DFT results

At the r2SCAN level, an O atom (bonded to 2 Ga and 1 Zn; 3.29 Å from the defect) at interstitial H (charge -1; as H on metal; nearest metals Ga at 1.6 Å, Ga at 2.0 Å, Ga at 2.9 Å, In at 3.0 Å and Zn at 3.3 Å) in amorphous indium gallium zinc oxide with an atomic ratio of In:Ga:Zn = 1:3:6 (remark: not checked against measurements; a learned potential made the glass; usually not the lowest form at this charge; without the cell's charged background, about 0.2 eV higher per unit of positive charge; with the core hole its sign may differ) shows an O 1s binding energy shift in the initial-state approximation, relative to the O mean in the pristine film of 0.02 eV and a change in the atom's initial-state O 1s binding energy on introducing the defect of 0.08 eV. According to r2SCAN, an O atom (bonded to 2 Ga and 1 Zn; 2.91 Å from the defect) at an O vacancy (charge 0; the missing O was bonded to 2 Ga and 1 Zn; nearest metals Ga at 1.6 Å, Ga at 1.7 Å, Zn at 2.6 Å, Ga at 3.0 Å and Ga at 3.3 Å) in amorphous Ga-Zn oxide (Ga:Zn = 5:1) (remark: not checked against measurements; a learned potential made the glass; with the core hole its sign may differ) has an O 1s binding energy shift in the initial-state approximation, relative to the O mean in the pristine film of 0.20 eV and a change in the atom's initial-state O 1s binding energy on introducing the defect of 0.34 eV. At the r2SCAN level, an O atom (bonded to 3 In; 2.96 Å from the defect) at interstitial H (charge +1; as a hydroxyl; nearest metals In at 2.7 Å, In at 2.7 Å, In at 2.7 Å, In at 3.2 Å and In at 3.2 Å) in amorphous In-Ga-Zn oxide (In:Ga:Zn = 10:1:1) (remark: not checked against measurements; a learned potential made the glass; the structure isn't a minimum in HSE06; without the cell's charged background, about 0.2 eV higher per unit of positive charge; with the core hole its sign may differ) shows an O 1s binding energy shift in the initial-state approximation, relative to the O mean in the pristine film of -0.69 eV and a change in the atom's initial-state O 1s binding energy on introducing the defect of 0.08 eV. At the r2SCAN level, an O atom (bonded to 1 In and 3 Zn; 2.02 Å from the defect) at interstitial H (charge +1; as a hydroxyl; nearest metals Zn at 2.2 Å, Zn at 2.3 Å, Zn at 2.5 Å, Zn at 2.7 Å and Zn at 2.7 Å) in amorphous InZnO_x (In/Zn = 1/3) (remark: not checked against measurements; a learned potential made the glass; without the cell's charged background, about 0.2 eV higher per unit of positive charge; with the core hole its sign may differ) shows an O 1s binding energy shift in the initial-state approximation, relative to the O mean in the pristine film of -0.01 eV and a change in the atom's initial-state O 1s binding energy on introducing the defect of 0.23 eV. At the r2SCAN level, an O atom (bonded to 1 In and 2 Ga; 2.94 Å from the defect) at an O vacancy (charge 0; the missing O was bonded to 2 Ga and 1 Zn; nearest metals Ga at 1.6 Å, Zn at 1.7 Å, Ga at 2.2 Å, Ga at 2.6 Å and In at 3.3 Å) in amorphous indium gallium zinc oxide with an atomic ratio of In:Ga:Zn = 1:4:1 (remark: not checked against measurements; a learned potential made the glass; with the core hole its sign may differ) shows an O 1s binding energy shift in the initial-state approximation, relative to the O mean in the pristine film of 0.57 eV and a change in the atom's initial-state O 1s binding energy on introducing the defect of 0.11 eV. According to r2SCAN, an O atom (bonded to 2 Ga and 1 Zn; 3.72 Å from the defect) at an O vacancy with one H 2.4 Å away (charge -1; as H on metal; the missing O was bonded to 1 Ga and 2 Zn; the metals nearest to the vacant site are Ga at 1.4 Å, Zn at 1.6 Å, Zn at 1.7 Å, Ga at 3.3 Å and Ga at 3.4 Å) in amorphous GaZnO_x (Ga/Zn = 1/1) (remark: not checked against measurements; a learned potential made the glass; metals trap two of the electrons; without the cell's charged background, about 0.2 eV higher per unit of positive charge; with the core hole its sign may differ) has an O 1s binding energy shift in the initial-state approximation, relative to the O mean in the pristine film of 0.25 eV and a change in the atom's initial-state O 1s binding energy on introducing the defect of 0.00 eV. At the r2SCAN level, an O atom (bonded to 2 In and 2 Ga; 2.91 Å from the defect) at an O vacancy (charge 0; the missing O was bonded to 3 Ga; nearest metals Ga at 1.5 Å, Ga at 1.5 Å, Ga at 2.4 Å, Ga at 3.0 Å and Ga at 3.0 Å) in amorphous InGaO_x (In/Ga = 1/2) (remark: not checked against measurements; a learned potential made the glass; with the core hole its sign may differ) shows an O 1s binding energy shift in the initial-state approximation, relative to the O mean in the pristine film of 0.39 eV and a change in the atom's initial-state O 1s binding energy on introducing the defect of -0.06 eV. At the r2SCAN level, an O atom (bonded to 2 Ga and 1 Zn; 2.49 Å from the defect) at an O vacancy with one H 3.9 Å away (charge -1; as H on metal; the missing O was bonded to 2 Ga and 1 Zn; the metals nearest to the vacant site are Zn at 1.2 Å, Ga at 1.8 Å, Ga at 2.2 Å, Zn at 3.1 Å and Zn at 3.6 Å) in amorphous In-Ga-Zn oxide (In:Ga:Zn = 1:3:2) (remark: not checked against measurements; a learned potential made the glass; metals trap two of the electrons, and in HSE06 such forms are almost never as stable as charge +1; includes a lasting rearrangement of the glass; without the cell's charged background, about 0.2 eV higher per unit of positive charge; with the core hole its sign may differ) shows an O 1s binding energy shift in the initial-state approximation, relative to the O mean in the pristine film of 0.26 eV and a change in the atom's initial-state O 1s binding energy on introducing the defect of 0.05 eV. According to r2SCAN, an O atom (bonded to 2 In and 2 Zn; 3.15 Å from the defect) at an O vacancy holding one H (charge +1; as H on metal; the missing O was bonded to 4 In; nearest metals In at 2.0 Å, In at 2.0 Å, In at 2.3 Å, In at 3.6 Å and In at 3.6 Å) in amorphous indium gallium zinc oxide with an atomic ratio of In:Ga:Zn = 5:1:3 (remark: not checked against measurements; a learned potential made the glass; without the cell's charged background, about 0.2 eV higher per unit of positive charge; with the core hole its sign may differ) has an O 1s binding energy shift in the initial-state approximation, relative to the O mean in the pristine film of -0.02 eV and a change in the atom's initial-state O 1s binding energy on introducing the defect of 0.11 eV. According to r2SCAN, an O atom (bonded to 2 In and 1 Zn; 3.33 Å from the defect) at interstitial H (charge -1; as a hydroxyl; nearest metals Zn at 2.4 Å, Zn at 2.5 Å, In at 2.9 Å, Zn at 3.0 Å and In at 3.1 Å) in amorphous In-Zn oxide (In:Zn = 1:2) (remark: not checked against measurements; a learned potential made the glass; it may ionize in a larger cell; metals trap two of the electrons, and in HSE06 such forms are almost never as stable as charge +1; includes a lasting rearrangement of the glass; without the cell's charged background, about 0.2 eV higher per unit of positive charge; with the core hole its sign may differ) has an O 1s binding energy shift in the initial-state approximation, relative to the O mean in the pristine film of -0.44 eV and a change in the atom's initial-state O 1s binding energy on introducing the defect of -0.27 eV. At the r2SCAN level, an O atom (bonded to 4 In; 3.80 Å from the defect) at an O vacancy with one H 4.1 Å away (charge +1; as H on metal; the missing O was bonded to 4 In; the metals nearest to the vacant site are In at 2.2 Å, In at 2.3 Å, In at 2.5 Å, In at 2.7 Å and Zn at 2.9 Å) in amorphous InZnO_x (In/Zn = 5/1) (remark: not checked against measurements; a learned potential made the glass; without the cell's charged background, about 0.2 eV higher per unit of positive charge; with the core hole its sign may differ) shows an O 1s binding energy shift in the initial-state approximation, relative to the O mean in the pristine film of 0.17 eV and a change in the atom's initial-state O 1s binding energy on introducing the defect of -0.03 eV. At the r2SCAN level, an O atom (bonded to 3 In and 1 Ga; 3.65 Å from the defect) at interstitial H (charge -1; as H on metal; nearest metals In at 1.8 Å, In at 1.9 Å, Ga at 2.9 Å, Ga at 3.0 Å and Ga at 3.1 Å) in amorphous indium gallium zinc oxide with an atomic ratio of In:Ga:Zn = 3:2:1 (remark: not checked against measurements; a learned potential made the glass; usually not the lowest form at this charge; includes a lasting rearrangement of the glass; without the cell's charged background, about 0.2 eV higher per unit of positive charge; with the core hole its sign may differ) shows an O 1s binding energy shift in the initial-state approximation, relative to the O mean in the pristine film of 0.52 eV and a change in the atom's initial-state O 1s binding energy on introducing the defect of -0.07 eV.